* SnGeMnTe4 (space group Cm): PBEsol mixing enthalpy with respect to C2/m Sn2MnTe4 and C2/m Ge2MnTe4 6.011 meV/atom, ν (Hill average) 0.357, polycrystalline longitudinal sound velocity 2.860 km/s, polycrystalline shear wave velocity 1.348 km/s, Debye temperature (elastic) 149.8 K
* intermetallic YTiPtPd (space group F-43m): PBEsol lowest Γ-point phonon frequency excluding acoustic modes (imaginary reported as negative) 51.48 cm-1
* BeZn3S4 (beryllium zinc sulfide) (space group P-4m2): r2SCAN+D3(BJ) conduction-band effective mass 0.26 m_0
* Sr2SeH2 (space group I4/mmm): PBEsol (remark: doubtful) orientationally averaged effective hole mass (harmonic average) 0.888 m_0
* SnGe7Si4 (space group P1): r²SCAN atomic volume 22.7 A^3/atom
* CaMn2O8 (calcium manganese oxide) (space group P-3m1): optB88-vdW lowest Γ-point phonon frequency excluding acoustic modes (imaginary reported as negative) 63.07 cm-1
* Ag4CaSb2 (silver calcium antimonide) (space group R-3m): MS-PBEl formation energy -0.31 eV atom⁻¹
* Na5LiTePo2 (space group Imm2): r²SCAN formation energy -1.01 eV atom⁻¹